Relaxed structures from a DFT study of interstitial C near the interface of nitrided SiO2 on 4H-SiC(11-20)

They can include metastable forms and reference structures, such as a clean host or a free molecule. Learned potentials proposed many of the starting structures, and made any amorphous part.

A periodic cell (C137H8N24O120Si214, charge -1, net moment 1 μB), relaxed in HSE06:
503
Lattice="10.6618 10.0772 0 -10.6618 10.0772 0 0.2082 1.0451 27.3764" pbc="T T T"
Si 0.953 2.385 0.426
Si -0.824 5.578 0.637
Si -7.959 10.148 0.634
Si 2.63 10.257 0.627
C -7.839 12.05 0.576
C 2.726 12.212 0.594
C 0.863 4.968 0.679
Si -4.46 7.818 0.724
Si 6.19 7.807 0.732
C -4.357 9.691 0.73
C 6.296 9.681 0.728
Si 8.009 10.467 0.741
Si 0.952 12.954 0.672
Si -0.709 15.452 0.706
Si 4.585 5.262 0.805
Si 0.894 7.862 0.785
Si -2.651 10.49 0.757
Si -4.393 12.927 0.801
Si 6.273 12.925 0.801
Si 4.597 15.351 0.808
Si 0.945 17.877 0.813
N -4.451 4.597 0.925
N -6.025 7.02 0.935
N 4.622 7.023 0.924
N -0.758 7.331 0.889
N -9.611 9.539 0.915
N 1.006 9.636 0.886
N -2.805 12.236 0.938
N 7.854 12.214 0.912
N -4.444 14.677 0.919
N 0.875 14.711 0.884
N -0.647 17.192 0.937
C 0.066 2.076 2.12
Si -1.707 2.793 2.131
C -1.726 4.694 2.113
C 3.624 9.663 2.145
C -1.728 14.74 2.146
Si 0.087 0.197 2.203
C 3.601 4.618 2.245
Si -3.491 5.284 2.216
Si 1.841 5.298 2.178
C -3.465 7.18 2.175
C 1.867 7.191 2.237
C 7.205 7.161 2.168
Si -6.998 7.717 2.245
Si 3.637 7.755 2.217
Si -1.711 7.867 2.218
C -7.013 9.604 2.175
C 8.967 9.679 2.163
C -1.713 9.751 2.205
Si -5.275 10.331 2.231
Si 0.075 10.329 2.201
Si 5.377 10.338 2.219
C 0.041 12.213 2.164
Si -7.078 12.789 2.198
Si 3.59 12.816 2.224
Si -1.751 12.853 2.205
C 3.587 14.707 2.247
Si 1.824 15.331 2.232
Si -3.499 15.354 2.218
Si -1.683 17.861 2.201
C -5.304 12.214 2.268
C 5.353 12.218 2.262
C 1.89 17.199 2.255
Si 0.93 2.745 3.684
C 0.94 4.639 3.734
Si -0.83 5.29 3.699
Si 6.298 7.793 3.74
C 6.295 9.688 3.74
Si -7.936 10.276 3.724
Si 2.72 10.292 3.723
Si 8.08 10.329 3.731
C -7.961 12.174 3.731
C 2.697 12.191 3.745
C 8.087 12.234 3.731
Si 0.921 12.825 3.744
Si -0.838 15.354 3.742
C -4.373 4.656 3.775
Si 4.498 5.261 3.768
C -6.134 7.154 3.8
C -0.83 7.198 3.756
C 4.517 7.168 3.772
Si -4.362 7.794 3.75
Si 0.959 7.804 3.761
C -9.713 9.66 3.768
C -4.369 9.688 3.758
C 0.937 9.697 3.765
Si -2.596 10.346 3.766
C -2.6 12.239 3.781
Si -4.39 12.845 3.778
Si 6.292 12.841 3.765
C -4.371 14.736 3.78
C 0.936 14.713 3.774
Si 4.504 15.338 3.784
C -0.826 17.252 3.768
Si 0.966 17.852 3.775
Si 0.067 0.238 5.288
C 0.062 2.131 5.262
Si -1.709 2.763 5.272
C 3.605 4.634 5.296
C -1.711 4.654 5.265
Si -3.485 5.28 5.294
Si 1.825 5.264 5.269
C -3.478 7.174 5.288
C 1.843 7.166 5.292
C 7.179 7.175 5.284
Si -7.037 7.787 5.307
Si -1.706 7.799 5.291
Si 3.62 7.79 5.291
C -7.043 9.676 5.282
C -1.714 9.691 5.297
C 3.619 9.681 5.273
C 8.951 9.687 5.28
Si -5.267 10.313 5.286
Si 0.061 10.318 5.299
Si 5.4 10.313 5.276
C -5.281 12.207 5.302
C 0.05 12.21 5.295
C 5.391 12.207 5.292
Si -7.064 12.821 5.272
Si -1.721 12.842 5.308
Si 3.608 12.82 5.283
C -1.719 14.729 5.291
C 3.608 14.708 5.307
Si 1.833 15.342 5.301
Si -3.493 15.359 5.3
C 1.849 17.236 5.308
Si -1.709 17.876 5.293
Si 0.943 2.755 6.803
C -4.38 4.646 6.831
C 0.946 4.643 6.82
Si -0.825 5.277 6.806
Si 4.496 5.272 6.823
C -6.15 7.167 6.842
C -0.819 7.172 6.826
C 4.508 7.169 6.831
Si -4.375 7.795 6.818
Si 0.956 7.791 6.82
Si 6.283 7.796 6.813
C -9.711 9.682 6.835
C -4.381 9.684 6.824
C 0.952 9.682 6.837
C 6.283 9.685 6.816
Si -7.938 10.313 6.819
Si -2.605 10.318 6.828
Si 2.726 10.311 6.816
Si 8.06 10.32 6.813
C -7.944 12.205 6.822
C -2.614 12.213 6.841
C 2.72 12.205 6.827
C 8.056 12.214 6.819
Si -4.392 12.836 6.828
Si 0.944 12.831 6.825
Si 6.279 12.835 6.82
C -4.386 14.725 6.834
C 0.945 14.718 6.837
Si 4.504 15.348 6.832
Si -0.826 15.357 6.824
C -0.82 17.25 6.829
Si 0.955 17.871 6.828
Si 1.833 5.274 8.35
C -3.483 7.172 8.35
C 7.176 7.173 8.347
Si 5.392 10.318 8.345
C 0.055 2.131 8.351
Si -1.72 2.756 8.356
C -1.717 4.645 8.352
C 3.609 4.644 8.361
Si -3.49 5.279 8.356
C 1.846 7.169 8.353
Si -7.041 7.796 8.367
Si -1.708 7.794 8.353
Si 3.619 7.794 8.361
C -7.049 9.685 8.363
C -1.713 9.684 8.364
C 3.615 9.685 8.36
C 8.948 9.686 8.356
Si -5.272 10.318 8.351
Si 0.062 10.313 8.373
C -5.281 12.211 8.358
C 0.054 12.206 8.364
C 5.385 12.211 8.352
Si -7.057 12.833 8.36
Si -1.722 12.833 8.37
Si 3.609 12.832 8.363
C -1.72 14.722 8.362
C 3.611 14.721 8.366
Si -3.495 15.357 8.359
Si 1.836 15.352 8.362
C 1.846 17.247 8.359
Si -1.711 17.874 8.354
Si 0.061 20.393 8.368
Si 0.935 2.751 9.89
C -4.384 4.649 9.893
C 0.942 4.64 9.888
Si -0.833 5.272 9.888
Si 4.502 5.278 9.888
C -6.144 7.175 9.904
C -0.815 7.167 9.884
C 4.517 7.175 9.9
Si -4.369 7.798 9.879
Si 0.962 7.791 9.882
Si 6.291 7.798 9.877
C -9.711 9.682 9.92
C -4.379 9.686 9.879
C 0.952 9.681 9.922
C 6.283 9.687 9.876
Si -7.936 10.314 9.903
Si -2.602 10.316 9.896
Si 2.727 10.313 9.902
Si 8.059 10.318 9.889
C -7.949 12.209 9.908
C -2.618 12.21 9.91
C 2.715 12.208 9.91
C 8.046 12.211 9.9
Si -4.394 12.838 9.885
Si 0.936 12.828 9.899
Si 6.271 12.838 9.881
C -4.386 14.726 9.895
C 0.942 14.717 9.896
Si -0.834 15.35 9.896
Si 4.505 15.356 9.892
C -0.816 17.246 9.885
Si 0.961 17.87 9.886
C 0.043 2.126 11.427
Si -1.739 2.744 11.447
C -1.734 4.638 11.434
C 3.622 4.654 11.425
Si -3.506 5.284 11.427
Si 1.837 5.265 11.414
C -3.476 7.18 11.406
C 1.857 7.172 11.403
C 7.184 7.18 11.405
Si -7.025 7.797 11.441
Si -1.69 7.797 11.413
Si 3.637 7.796 11.439
C -7.046 9.694 11.449
C -1.716 9.689 11.436
C 3.617 9.693 11.447
C 8.944 9.69 11.431
Si -5.26 10.322 11.405
Si 5.403 10.322 11.403
C -5.279 12.223 11.415
C 0.044 12.203 11.434
C 5.384 12.223 11.412
Si -7.068 12.84 11.446
Si 3.596 12.839 11.447
C -1.735 14.715 11.44
C 3.623 14.731 11.427
Si 1.838 15.342 11.42
Si -3.508 15.361 11.429
C 1.857 17.249 11.407
Si -1.692 17.875 11.413
Si 0.06 10.306 11.469
Si -1.74 12.821 11.455
Si 0.059 20.384 11.466
Si -0.814 5.282 12.94
C -0.764 7.168 12.94
C -4.362 9.691 12.942
C 6.299 9.691 12.941
Si -0.815 15.36 12.945
C -0.765 17.246 12.941
Si 0.891 2.718 12.991
C 0.933 4.622 12.958
Si 4.483 5.287 12.981
C -6.1 7.17 13.005
C 4.561 7.17 13.005
Si -4.335 7.795 12.959
Si 1.003 7.787 12.953
Si 6.326 7.795 12.958
Si -7.953 10.336 12.99
Si -2.585 10.297 12.999
Si 2.71 10.335 12.989
Si 8.075 10.297 12.994
C -7.996 12.22 13.026
C -2.641 12.202 13.031
C 2.667 12.219 13.026
C 8.021 12.202 13.024
Si -4.41 12.846 12.965
Si 0.892 12.795 12.996
Si 6.252 12.845 12.963
C -4.393 14.736 13.006
C 0.932 14.699 12.964
C 6.269 14.736 13.005
Si 4.484 15.365 12.983
Si 1.002 17.865 12.956
C 0.956 9.675 13.069
C 0.954 19.753 13.068
N 2.02 7.103 14.215
N -5.441 12.218 14.237
N 5.223 12.216 14.238
N 2.022 17.181 14.219
N -0.088 2.002 14.302
N 3.491 4.624 14.292
N -3.328 7.136 14.254
N -1.644 9.576 14.333
N 9.013 9.577 14.329
N -0.087 12.079 14.307
N 3.492 14.701 14.293
N -3.33 17.214 14.253
Si -3.414 5.381 14.446
Si 1.885 5.37 14.384
Si -1.717 7.814 14.412
Si -5.315 10.458 14.352
Si 5.349 10.455 14.355
Si 1.884 15.449 14.39
Si -3.416 15.459 14.449
Si -1.72 17.893 14.412
Si -1.666 2.766 14.514
C -1.658 4.669 14.528
Si -7.069 7.822 14.461
Si 3.59 7.821 14.462
C -7.01 9.687 14.465
C 3.653 9.686 14.464
Si -1.666 12.843 14.519
Si -7.019 12.951 14.451
Si 3.644 12.95 14.45
C -1.661 14.746 14.532
Si -0.064 20.407 14.548
Si -0.06 10.329 14.554
H -7.517 10.042 15.37
H 3.145 10.042 15.369
O -4.322 10.127 15.571
O 6.333 10.112 15.578
O 0.923 5.16 15.701
O -1.012 7.112 15.722
O 0.919 15.241 15.707
O -1.016 17.192 15.724
O -4.193 4.943 15.793
H -2.239 12.352 15.79
H 8.42 12.351 15.783
O -4.197 15.027 15.797
Si -0.674 5.506 15.892
O -6.487 7.327 15.894
O 4.158 7.328 15.901
Si -0.679 15.585 15.897
O -7.511 12.605 15.982
O 3.147 12.605 15.98
O 0.442 9.916 16.078
O 0.427 19.988 16.073
O 4.151 4.685 17.104
O 4.155 14.76 17.102
Si -4.28 10.027 17.151
Si 6.367 10.013 17.159
Si -4.933 15.136 17.211
Si 5.735 15.129 17.207
O -1.103 5.077 17.39
Si -6.032 7.597 17.416
Si 4.61 7.597 17.424
Si -7.332 13.405 17.398
Si 3.332 13.404 17.394
O -1.116 15.156 17.394
O -5.528 9.117 17.607
O 5.104 9.122 17.615
O 7.735 9.329 17.604
O -2.897 9.366 17.582
Si 0.531 9.981 17.712
Si 0.515 20.056 17.705
O -4.835 6.563 17.753
O 5.816 6.571 17.755
O -4.275 11.5 17.761
O 6.392 11.488 17.762
O 0.404 1.448 18.118
O 1.897 3.58 18.066
O 0.417 11.527 18.132
O 1.903 13.662 18.069
O -4.265 14.085 18.232
O 6.4 14.075 18.225
O -8.735 9.414 18.253
O 1.937 9.416 18.275
O 3.418 17.415 18.448
O 3.404 7.328 18.462
O -6.45 12.598 18.498
O 4.213 12.589 18.488
O -0.598 9.172 18.556
O -0.614 19.251 18.557
Si 5.818 12.646 18.697
Si -4.844 12.655 18.703
Si 0.939 2.672 19.004
Si -0.794 5.029 18.972
Si -2.147 9.304 19.002
Si 8.501 9.292 19.017
Si 0.948 12.757 19.012
Si -0.793 15.113 18.974
O 0.428 6.031 19.342
Si -7.93 8.504 19.327
O 0.43 16.123 19.317
O -0.359 3.538 19.41
Si 2.721 8.489 19.352
O -0.349 13.625 19.414
O -2.782 8.035 19.764
O -2.778 18.107 19.807
O -2.062 5.503 19.865
O -2.407 10.601 19.945
O 8.234 10.595 19.95
O -2.048 15.582 19.892
O -6.733 9.318 20.034
O 3.922 9.286 20.075
O -4.361 12.418 20.207
O 6.285 12.415 20.206
O -8.873 12.265 20.28
O 1.802 12.283 20.293
O 1.761 7.893 20.511
O 1.781 17.98 20.491
Si -2.258 6.868 20.734
Si 0.653 16.865 20.742
Si 0.629 6.779 20.768
Si -2.236 16.943 20.772
Si -3.469 11.296 20.96
Si 7.175 11.296 20.964
O -0.8 7.4 21.224
O -0.768 17.479 21.228
Si -6.118 9.794 21.446
O -4.532 10.156 21.432
Si 4.532 9.774 21.483
O 6.109 10.168 21.451
Si -8.307 11.932 21.742
O -6.909 11.146 21.783
O 3.699 11.101 21.833
Si 2.329 11.933 21.765
O 0.982 5.726 21.944
O 1.025 15.795 21.9
O -3.259 6.627 21.963
O -3.202 16.699 22.031
O -2.626 12.061 22.114
O 8.017 12.059 22.115
O -6.419 8.614 22.503
O 4.302 8.587 22.549
O -9.455 11.034 22.462
O 1.134 11.101 22.481
O 2.67 13.247 22.649
O -7.978 13.258 22.608
O -1.044 4.142 22.665
O -0.981 14.203 22.653
O 6.94 14.305 22.9
Si -2.34 13.366 23.044
Si 8.267 13.374 23.042
O -3.658 14.311 22.954
Si 0.137 5.147 23.211
Si -3.884 5.809 23.228
Si 0.177 15.244 23.171
Si -3.826 15.888 23.306
O -5.413 6.334 23.476
O 5.299 6.316 23.564
Si -5.804 7.891 23.807
Si 4.927 7.89 23.863
O -0.485 16.449 23.987
O -0.502 6.337 24.064
O 6.387 8.518 24.076
O -4.399 8.607 24.073
Si -9.633 10.843 24.06
Si 1.002 10.876 24.079
Si 2.351 3.388 24.183
O 1.177 4.469 24.215
Si 2.32 13.486 24.211
O 1.22 14.649 24.238
O 10.132 10.822 24.411
O 1.935 9.645 24.499
O -0.538 10.727 24.468
O -3.044 6.016 24.592
O -8.851 9.54 24.561
O -2.069 12.873 24.565
O 8.496 12.881 24.572
O -2.967 16.078 24.674
O -8.896 12.085 24.773
O 1.615 12.173 24.827
O -1.882 8.311 24.871
O 7.553 10.517 24.968
O -3.144 10.575 25.008
Si -1.67 6.725 25.089
O -6.766 8.143 25.087
O 3.99 8.254 25.143
O -7.042 13.833 25.092
O 3.596 13.826 25.12
Si -1.561 16.746 25.135
O -1.774 18.344 25.064
Si 7.429 8.938 25.207
Si -3.307 8.987 25.168
Si -1.788 11.421 25.209
Si 8.861 11.433 25.181
Si -7.879 9.104 25.777
Si 2.838 9.223 25.773
O -1.436 6.371 26.626
O -3.764 8.445 26.613
O 6.911 8.421 26.637
O -7.27 10.376 26.632
O 3.392 10.53 26.626
Si -6.61 14.021 26.641
O -1.117 16.208 26.595
Si 4.044 14.069 26.652
O 1.839 8.465 26.777
O -1.523 11.407 26.792
O 9.112 11.354 26.766
O -5.034 13.549 26.836
H 0.42 13.688 26.812
O 1.849 18.378 26.821
H 0.583 2.48 26.857
O 4.115 5.569 26.89
O 5.593 13.549 26.854
O 4.115 15.693 26.876
N 0.869 4.952 27.241
H -4.687 11.095 27.222
H 5.966 11.073 27.214
